Formula	Symmetry	System	Functional	Remark	Result
SiO2	P6322	Nb substituting for Si, 1 in 12	GGA-PBEsol	-	net spin magnetic moment per cell 1 μ_B; maximum site-projected spin moment 0.507 μ_B
Mg2CdZnTe4	I-42m	Sb substituting for Cd, 1 in 4	r²SCAN	doubtful	net spin magnetic moment per cell 0.500 μ_B; maximum site-projected spin moment 0.212 μ_B
hexagonal SiGe	P-6m2	neutral V_Ge (site 2 of 3), supercell size: 36 atoms	TM	doubtful: the moment doesn't fit the electron count, so bands are partly filled on this k-mesh	net spin magnetic moment per cell 0.750 μ_B; maximum site-projected spin moment 0.147 μ_B
Mg6CoSn2	P-62m	neutral Sn-on-Mg antisite (13-fold site), 27-atom cell	vdW-DF-cx	doubtful	net spin magnetic moment per cell 1.549 μ_B
hexagonal GeO₂	-	Ir_Ge, substitution level 1/9	LDA	-	net spin magnetic moment per cell 1 μ_B; maximum site-projected spin moment 0.589 μ_B
Ti3TaCoAl5	P4mm	neutral Ta vacancy, 40-atom cell	AM05	doubtful	net spin magnetic moment per cell 0.016 μ_B
monoclinic CaFeTaO₅	C2/c	neutral Fe_Ca, supercell size: 32 atoms	N12	-	net spin magnetic moment per cell 4.002 μ_B; maximum site-projected spin moment 3.712 μ_B
YScO2	R-3m	neutral Sc vacancy, 28-atom cell	MS-B86bl	doubtful: the moment doesn't fit the electron count, so bands are partly filled on this k-mesh	net spin magnetic moment per cell 0.556 μ_B; maximum site-projected spin moment 0.037 μ_B